Computed values

With HSE, we obtain for the platinum–lithium complex (Pt_Si–Li_i) in diamond cubic Si [Fd-3m, no. 227] (total spin moment of 0 μB in the +1 charge state and 1 μB in the 0 charge state) (remark: the spin is unsure; such values missed their lab check) an emission width at 0 K (electron capture at charge +1) of 0.10 eV and an emission width at 0 K (hole capture at charge 0) of 0.10 eV.

With HISS, we obtain for the carbon–tin complex (C_O–Sn_Hf) in monoclinic HfO2 (O site surrounded by 3 Hf atoms averaging 2.08 Å away, m_tot(q = +3) = 1 μB, m_tot(q = +2) = 0 μB) (remark: it has rearranged away from the named sites; one charge is never the lowest (negative U); the host also self-traps holes; such values missed their lab check) an emission width at 0 K (hole capture at charge +2) of 0.55 eV.

Calculations on carbon at an interstitial site in m-ZrO2 (total spin moment of 1 μB in the +1 charge state and 0 μB in the 0 charge state) with HSE (remark: one charge is never the lowest (negative U); the host also self-traps holes; such values missed their lab check) yield an emission width at 0 K (hole capture at charge 0) of 0.65 eV.

Calculations on Ge on Si's site next to Mg on Si's site in 4H-SiC [P63mc] (on the hexagonal site of Si and the quasi-cubic site of Si, net spin 3 μB at charge +1 and 2 μB at charge 0) with HISS (remark: the pair isn't bound at some charges; such values missed their lab check) yield an emission width at 0 K (electron capture at charge +1) of 0.38 eV.

Calculations on C on N's site next to a vacancy of Al in wurtzite AlN [P63mc] (net spin 0 μB at charge 0 and 1 μB at charge -1, in a metastable form at charge 0) with HISS (remark: one charge is never the lowest (negative U); the same atoms are lower as another defect; a lower electronic state was found; such values missed their lab check) yield an emission width at 0 K (electron capture at charge 0) of 0.52 eV.